Computed values

Compound & Symmetry & System & Functional & Distance from the Nb atom to its nearest neighbour, N (charge -1) [Å] & Displacement of the Nb atom from the lattice site (charge -1) [Å] \\
\hline
GaAl$_{7}$N$_{8}$ & Cm & Al-site Nb ($\mathrm{Nb_{Al}}$), atomically ordered alloy, substitution at the 4b Wyckoff site, 4 neighbouring N atoms, average site–N distance 1.89 Å & HSE06 & 2.08 & 0.19 \\